Crystal, Space group, Method, Remark, Formation energy [eV/atom], lab value
TiRh2, Cmmm, LDA, doubtful: it includes the strain energy of another functional's geometry, -0.72, -
trigonal BaSr₂ZrSn₂O₉, "P3m1, #156", HSE06, -, -2.64, -
Pd9Al2In, Immm, AM05, doubtful: it includes the strain energy of another functional's geometry, -0.56, -
trigonal TiHf₃SSe₇, "P3m1, #156", rVV10, -, -1.27, -
trigonal ZrPt₃S₄Se₄, "P3m1, #156", HSE06+D3(BJ), -, -0.72, -
orthorhombic K₂TiRuO₆, "Amm2, #38", LDA, doubtful: it includes the strain energy of another functional's geometry, -2.10, -
tetragonal WIr₂Ni, "P4/mmm, #123", SOGGA, -, -0.14, -
orthorhombic Sr₂AgAl, "Amm2, #38", MACE-MPA-0 (machine-learned potential), -, -0.22, -
hexagonal ZrMoP, "P6̄2m, #189", rMS-RPBEl, -, -1.01, -
monoclinic In₃AlSbAs₃, "Cm, #8", vdW-DF, -, -0.29, -
tetragonal SrZn₃Si, "I4mm, #107", LAK, -, -0.29, -
CsCuS, Cmcm, MACE-MPA-0 (machine-learned potential), -, -0.77, -
orthorhombic Al₂B₄N₃P₃, "C222, #21", vdW-DF2, doubtful: it includes the strain energy of another functional's geometry, -0.47, -
trigonal BaInGe, "P3m1, #156", PET-OMAD-S (machine-learned potential), -, -0.50, -
tetragonal Hf₂MnRh, "P4/mmm, #123", PBEsol, -, -0.59, -
monoclinic Mg₂Zn₂Se₃S, "Pc, #7", PET-OMat-S+D3(BJ) (machine-learned potential), -, -0.99, -
RbKTl2Br2Cl2, P2/m, mBEEF, -, -1.62, -
Cs2Rb2CdP2, R-3m, PBEsol+D3(BJ), doubtful: it includes the strain energy of another functional's geometry, -0.32, -
orthorhombic Ag₂SiSe₃, "Cmc2₁, #36", LDA, doubtful: it includes the strain energy of another functional's geometry, -0.16, -
rhombohedral SnGe₄SSe₄, "R3m, #160", PBEsol, doubtful: it relaxed to a cell whose proportions differ from the given one's by over 8%, -0.29, -
monoclinic Na₄PdPtSe₄, "Cm, #8", r²SCAN+D3(BJ), doubtful: it includes the strain energy of another functional's geometry, -0.96, -
trigonal Ni₂CuAl₃, "P3̄m1, #164", RPA@r²SCAN, -, -0.49, -
monoclinic SnPbSi₂O₈, "P2/m, #10", PBEsol, -, -1.92, -
Td-WSe₂, -, LDA, -, -0.49, WSe2 (P63/mmc): formation enthalpy = -185.3 kJ/mol (298 K)